First-principles data

crystal & space group & case & method & remark & result \\
\hline
amorphous-phase Al$_{2}$O$_{3}$, θ(F) = 7.2 nm⁻² & - & reaction AlBr2* + F* + HBr(g) → AlBr3* + HF(g) at a top Al atom (originally bonded to 2 O and 2 F), simulation cell with a 1.11 nm² cross-section parallel to the surface & HSE06-D3(BJ)//r2SCAN+rVV10 & not checked against measurements; a state may be metastable; one patch of a glass that a learned potential made; the surface is metastable, as it has a lower form & ΔE of ligand uptake 1.29 eV \\
fluorinated monoclinic ZrO2(-111), with 18.0 F per nm² & - & ligand transfer F* + Hhfac → hfac* + HF, which hands hfac to a top Zr atom (originally bonded to 5 F and 3 O), 1.33 nm² cell & ωB97M-V//r2SCAN+rVV10 & not checked against measurements; the starting site has a lower form; the surface is metastable, as it has a lower form & energy of adsorption before the reaction step (negative if bound) -0.76 eV; energy of reaction between the separated reactants and the separated products -0.23 eV; energy of the adsorbed product state with respect to the separated reactants 0.30 eV \\
aniline adsorbed on 4H-SiC(0001), with one H on each top Si atom & - & coverage 1.02 per nm², intact & r2SCAN+rVV10 & - & surface deformation energy 0.00 eV; E$_{def}$(adsorbate) 0.00 eV; interaction energy of adsorbate and substrate frozen in their adsorbed geometries -0.46 eV; nonlocal vdW term of the adsorption energy -0.33 eV \\
α-cristobalite SiO$_{2}$(101) with 4.9 single Si-OH groups per nm² & - & reaction O-SiMe2(NMe2)* + NH2 → O-SiMe(NMe2)(CH2)* + NH3 (hydrogen abstraction by a radical; following O-H* + SiMe2(NMe2)2 → O-SiMe2(NMe2)* + HNMe2; the grafted Si is bonded to one O of the surface), cell cross-section 1.63 nm² parallel to the surface & transition-state theory on HSE06-D3(BJ)//r2SCAN+rVV10 & not checked against measurements; depends on whether the radical takes a hydrogen bond & log10 of the surface reaction rate constant in s⁻¹, starting from the adsorbed state, at 300 °C 9.0 \\
TaI$_{5}$* + AlI$_{2}$* → TaI$_{4}$* + AlI$_{3}$* on Al$_{3}$Ta(110) (Al termination) & - & - & rev-vdW-DF2 & - & transition-state Ta–I bond length for the bond being broken 3.32 Å; I···Al distance in the TS geometry (bond making) 3.16 Å; absolute value of the transition-state imaginary frequency, frozen slab 39 cm⁻¹; net adsorbate charge at the transition state from Bader analysis -2.41 e; E$_{ZPE}$(TS) − E$_{ZPE}$(IS) -0.01 eV \\
TiN(111) covered by a complete O layer continuing the N sublattice, with H on one third of the O atoms & - & bis(cyclopentadienyl)dihydridomolybdenum adsorbed, cell footprint 0.93 nm² & optB88-vdW//r2SCAN+rVV10 & not checked against measurements & non-dissociative adsorption energy (negative if bound) -1.17 eV \\
PtSi & Pnma & free-standing 0.18 nm thick (010) film, 1 ML thick & RPBE on rescaled r2SCAN geometries & this method missed its lab check on elements' work functions; as cut, the layer is separate chains rather than a bonded sheet; partly reconstructed from the ideal cut; counted from a Fermi level inside its gap & work function 4.77 eV \\
6-monolayer-thick MoS$_{2}$ film with AbA/BcB/CaC/AbA/BcB/CaC stacking order & - & stacking listed bottom to top, anions in uppercase & optB86b-vdW & not checked against measurements & distance between neighboring atomic planes at the interface of layers 1 and 2 from the bottom 3.037 Å; distance between neighboring atomic planes at the interface of layers 2 and 3 from the bottom 3.036 Å; distance between neighboring atomic planes at the interface of layers 3 and 4 from the bottom 3.036 Å; distance between neighboring atomic planes at the interface of layers 4 and 5 from the bottom 3.036 Å; distance between neighboring atomic planes at the interface of layers 5 and 6 from the bottom 3.038 Å \\
a-InGaZnO (In:Ga:Zn = 1:4:1) & - & O atom (bonded to 2 In and 1 Ga; 2.84 Å from the defect) at an O vacancy (charge +2; the missing O was bonded to 3 Ga; nearest metals Ga at 1.8 Å, Ga at 2.1 Å, Ga at 2.3 Å, In at 2.8 Å and Ga at 3.3 Å) & HSE06 on r2SCAN geometries & such values missed their lab check; a learned potential made the glass; includes a lasting rearrangement of the glass & nuclear quadrupole coupling constant C_Q of ¹⁷O 6.11 MHz \\
CH$_{3}$C(O)O* + O* → CH$_{2}$C(O)O* + OH* on Rh(111) & - & - & optB88-vdW//rev-vdW-DF2 & not checked against measurements & ΔE$_{r}$ (each adsorbed species calculated separately) 0.73 eV \\
clean Ru(0001) surface & - & reaction [C5H6O2]H* + RuCp2 → [C5H6O2]Ru(C5H5)* + CpH (RuCp2 = bis(cyclopentadienyl)ruthenium) at a full inhibitor layer of acetylacetone (enol) (bound by Hacac → C5H7O2* + ½ H2; 2.5 per nm²), less one molecule per cell,, cell footprint 1.57 nm² & rev-vdW-DF2//r2SCAN+rVV10 & not checked against measurements; from a constrained structure, not a true saddle & ΔE$_{TS}$ (vs. separated reactants) 0.37 eV; energy barrier with respect to the adsorbed state 1.03 eV \\
ZrN & Fm-3m & dissolved Ta, rich limits set by the pure elements or spontaneous vacancies, ignoring other compounds & RPBE on r2SCAN geometries & not checked against measurements & Zr-rich equilibrium activation enthalpy of interstitial diffusion, with its most stable site as the zero of energy 10.20 eV; N-rich equilibrium activation enthalpy of interstitial diffusion, with its most stable site as the zero of energy 12.17 eV \\
the gas-phase ion-pair formation e⁻ + AlCl2(AsH3) → AlCl(AsH3)⁺ + Cl⁻ + e⁻ & - & - & B2GP-PLYP-D3(BJ)//ωB97X-D3(BJ) & not checked against measurements & thermodynamic energy threshold E$_{thr}$ at 0 K 7.40 eV \\
CoAl & Pm$\bar{3}$m & free-standing 0.55 nm diameter [100] nanowire, wire stoichiometry Al$_{3}$Co$_{3}$, 6 atoms in the 1D unit cell & RPBE on rescaled PBEsol geometries & this method missed its lab check on elements' work functions & work function 4.04 eV \\
gas-phase dissociative electron attachment e⁻ + GeMe3(NSi2H6) → GeMe2(NSi2H6)⁻ + CH3 & - & - & B2GP-PLYP-D3(BJ)//ωB97X-D3(BJ) & not checked against measurements & thermodynamic energy threshold E$_{thr}$ at 0 K 1.53 eV \\
surface reaction CH$_{3}$N(C)CH$_{2}$CH$_{2}$NCH_ads → CH$_{3}$N(C)CH$_{2}$CH$_{2}$N_ads + CH_ads at the Al/Ni-terminated (110) surface of NiAl & - & - & RPBE//rev-vdW-DF2 & - & barrier height from the adsorbed reactant to the transition state 1.04 eV \\